DFT results

compound & system & method & remark & result \\
\hline
Langmuir–Hinshelwood step cyclo[CCCCHCH(O)CH](a) + O(a) → cyclo[CCCCCH(O)CH](a) + OH(a) over Mo(110) & - & RPBE//rev-vdW-DF2 & not checked against measurements & energy of reaction with all species adsorbed separately 0.99 eV \\
Ru(0001) + (2×2)-O_hcp at θ = 1/4 & reaction Hf(NMe2)4 → C8H23HfN4* + H* (by C-H scission, on the surface's metal atoms; Hf(NMe2)4 = tetrakis(dimethylamido)hafnium), cell footprint 1.01 nm² & RPBE//r2SCAN+rVV10 & not checked against measurements & reaction energy to the adsorbed products, relative to the separated reactants 1.50 eV \\